## Li19Nb3Rh2Te5 (lithium niobium rhodium telluride) [P4mm]
r²SCAN results
formation energy from the elements: -0.66 eV atom⁻¹

## intermetallic Hf2TaRe [Fm-3m]
r2SCAN+rVV10 results
net magnetization: 0.00 μ_B/atom

## BaSbS3 [P21/c]
r2SCAN with independent particles and HSE06's gap, where absorption reaches 1 per μm results
remark: by direct transitions alone, 0.08 eV above the indirect gap
threshold energy hν for an absorption coefficient of 1 per micron: 2.86 eV

## Li3YF6 (lithium yttrium fluoride) [R3]
HSE06 results
calculated E_gap: 9.91 eV

## Li2CuN (lithium copper nitride) [P-3m1]
r²SCAN results
net magnetization: 0.00 μ_B/atom

## double perovskite lead scandium antimonate
a calculation of effective masses (r2SCAN on HSE06's structure, without spin-orbit coupling) results
r2SCAN-calculated average mh*: 0.81 m0
electron density-of-states effective mass: 0.68 m0
electron effective mass in the lightest direction: 0.32 m0
electron effective mass in the heaviest direction: 0.32 m0
splitting between the lowest and next conduction bands at the conduction band minimum: 1.42 eV
valence-band DOS effective mass: 2.02 m0

## KCu2TaS4 (potassium copper tantalum sulfide) [P2], gap: own, wavelength: 589, thickness: 500
r2SCAN+rVV10 with independent particles and r2SCAN+rVV10's gap results
ion-clamped dielectric constant within the independent-particle approximation (IPA): 5.65

## ScCsBrCl2 [Cmcm]
r2SCAN+rVV10 results
net magnetization: 0.00 μ_B/atom

## intermetallic RhIr6Pt [Fm-3m]
r²SCAN results
calculated density: 21.12 g/cm3
E_hull (compound itself excluded from the hull): 63 meV/atom
crystal binding energy relative to isolated atoms: 6.68 eV atom⁻¹
electronic density of states at the Fermi level N(EF): 1.08 per eV per atom

## LiRh2AgBi2 [P-3m1]
PBE results
net magnetization: 0.00 μ_B/atom

## Ag2GeWO6 [R3]
r²SCAN results
ε∞ (r2SCAN): 5.30

## Zn2Ba2As2O [P-4m2]
r2SCAN with independent particles and r2SCAN's gap results
ion-clamped dielectric constant within the independent-particle approximation (IPA): 9.53
spread of the absorption onset energy E_onset between polarisations: 0.94 eV